{"compound": "CoNi2Pt3Ta3", "space_group": "#44", "method": "PBEsol+DMFT", "largest lasting moment of a d shell in the paramagnet [μB]": 0.820, "largest instantaneous moment of a d shell [μB]": 1.639, "mass enhancement of the quasiparticles": 1.525}
{"compound": "Hf4NbMoN6", "space_group": "Amm2", "method": "PBEsol+DMFT", "largest lasting moment of a d shell in the paramagnet [μB]": 0.141, "largest instantaneous moment of a d shell [μB]": 1.614, "mass enhancement of the quasiparticles": 1.077}
{"compound": "Mn3Ni7PdPt", "space_group": "#47", "system": "at 1.5 GPa", "method": "PBEsol+DMFT", "largest lasting moment of a d shell in the paramagnet [μB]": 3.561, "largest instantaneous moment of a d shell [μB]": 3.720}
{"compound": "Al3Ni2Pt", "space_group": "#156", "method": "PBEsol+DMFT", "largest lasting moment of a d shell in the paramagnet [μB]": 0.096, "largest instantaneous moment of a d shell [μB]": 0.985, "mass enhancement of the quasiparticles": 1.211}
{"compound": "NiTa2Cl12", "space_group": "P-1", "method": "PBEsol+DMFT", "largest lasting moment of a d shell in the paramagnet [μB]": 1.867, "largest instantaneous moment of a d shell [μB]": 1.905}
{"compound": "AgLaNTi", "space_group": "#63", "system": "in the LaZrAgN lattice", "method": "PBEsol+DMFT", "largest lasting moment of a d shell in the paramagnet [μB]": 0.171, "largest instantaneous moment of a d shell [μB]": 1.519, "mass enhancement of the quasiparticles": 1.113}
{"compound": "AgCuFe2O4", "space_group": "P-6m2", "method": "PBEsol+DMFT", "largest lasting moment of a d shell in the paramagnet [μB]": 4.733, "largest instantaneous moment of a d shell [μB]": 4.758}
{"compound": "HfTiBr6", "space_group": "P-31m", "system": "+4.5% biaxial strain in the (11-20) plane", "method": "PBEsol+DMFT", "largest lasting moment of a d shell in the paramagnet [μB]": 1.791, "largest instantaneous moment of a d shell [μB]": 2.033}
{"compound": "CaTi2O4", "space_group": "Cmcm", "system": "+3% shear strain between [100] and [001]", "method": "PBEsol+DMFT", "largest lasting moment of a d shell in the paramagnet [μB]": 0.226, "largest instantaneous moment of a d shell [μB]": 1.335, "mass enhancement of the quasiparticles": 1.448}
{"compound": "HfNi7", "space_group": "#187", "system": "strained +3.6% in shear between [1-100] and [0001]", "method": "PBEsol+DMFT", "largest lasting moment of a d shell in the paramagnet [μB]": 0.280, "largest instantaneous moment of a d shell [μB]": 1.048, "mass enhancement of the quasiparticles": 1.789}
{"compound": "BFe3", "space_group": "#62", "system": "+1.5% uniaxial strain parallel to [001]", "method": "PBEsol+DMFT", "largest lasting moment of a d shell in the paramagnet [μB]": 1.278, "largest instantaneous moment of a d shell [μB]": 2.113, "mass enhancement of the quasiparticles": 2.393}
{"compound": "Co6NiPt", "space_group": "#12", "system": "-2.4% uniaxial strain parallel to [100]", "method": "PBEsol+DMFT", "largest lasting moment of a d shell in the paramagnet [μB]": 0.890, "largest instantaneous moment of a d shell [μB]": 1.651, "mass enhancement of the quasiparticles": 2.347}
{"compound": "MnFePtCo", "space_group": "Imm2", "system": "-3.6% uniaxial strain along [100]", "method": "PBEsol+DMFT", "largest lasting moment of a d shell in the paramagnet [μB]": 2.636, "largest instantaneous moment of a d shell [μB]": 3.102}
{"compound": "AgCoW2", "space_group": "#25", "method": "PBEsol+DMFT", "largest lasting moment of a d shell in the paramagnet [μB]": 0.264, "largest instantaneous moment of a d shell [μB]": 1.518, "mass enhancement of the quasiparticles": 1.222}
{"compound": "D022 Al3Ti", "method": "PBEsol+DMFT", "largest lasting moment of a d shell in the paramagnet [μB]": 0.162, "largest instantaneous moment of a d shell [μB]": 1.669, "mass enhancement of the quasiparticles": 1.139}
{"compound": "Ca2Co2NSi", "space_group": "#71", "system": "-1% equibiaxial strain in (010)", "method": "PBEsol+DMFT", "largest lasting moment of a d shell in the paramagnet [μB]": 0.207, "largest instantaneous moment of a d shell [μB]": 1.401, "mass enhancement of the quasiparticles": 1.420}
{"compound": "Ba3CaRu2Se9", "space_group": "#164", "method": "PBEsol+DMFT", "largest lasting moment of a d shell in the paramagnet [μB]": 0.228, "largest instantaneous moment of a d shell [μB]": 1.482, "mass enhancement of the quasiparticles": 1.077}
{"compound": "As2FeV", "space_group": "#26", "method": "PBEsol+DMFT", "largest lasting moment of a d shell in the paramagnet [μB]": 1.079, "largest instantaneous moment of a d shell [μB]": 1.991, "mass enhancement of the quasiparticles": 2.296}
{"compound": "Co2NiRuSi2", "space_group": "#156", "method": "PBEsol+DMFT", "largest lasting moment of a d shell in the paramagnet [μB]": 0.227, "largest instantaneous moment of a d shell [μB]": 1.399, "mass enhancement of the quasiparticles": 1.558}
{"compound": "O9Pb3TaTi2", "space_group": "#164", "system": "in the Ba3TaTi2O9 lattice", "method": "PBEsol+DMFT", "largest lasting moment of a d shell in the paramagnet [μB]": 0.223, "largest instantaneous moment of a d shell [μB]": 1.246, "mass enhancement of the quasiparticles": 1.366}
{"compound": "MoNb7", "space_group": "#123", "method": "PBEsol+DMFT", "largest lasting moment of a d shell in the paramagnet [μB]": 0.139, "largest instantaneous moment of a d shell [μB]": 1.749, "mass enhancement of the quasiparticles": 1.115}
{"compound": "F6PdSr", "space_group": "#166", "method": "PBEsol+DMFT", "largest lasting moment of a d shell in the paramagnet [μB]": 0.065, "largest instantaneous moment of a d shell [μB]": 1.012}
{"compound": "HfNV2", "space_group": "#129", "method": "PBEsol+DMFT", "largest lasting moment of a d shell in the paramagnet [μB]": 0.404, "largest instantaneous moment of a d shell [μB]": 1.915, "mass enhancement of the quasiparticles": 1.337}
{"compound": "ZnCu3O4", "space_group": "Pm-3n", "method": "PBEsol+DMFT", "largest lasting moment of a d shell in the paramagnet [μB]": 0.800, "largest instantaneous moment of a d shell [μB]": 0.927}